Computed values

Formula	System	Method	Remark	Core-level Ru 3d5/2 binding-energy shift (relative to the substrate's own line) [eV]
clean RuAl(110) surface	surface Ru atom (bonded to 6 Al and 4 Ru, and to Br of the adsorbate; level with the adsorbate-free surface's top heavy atom; one of 3 alike) beside reacted SiBr4 (split into BrSi (on Ru), 2 × Br (on Al and Ru) and Br (on Ru)), surface coverage 1.00 nm⁻²	PBEsol ΔSCF on r2SCAN+rVV10 geometries	its lab check passed, but had no case like this; other products may be lower	0.06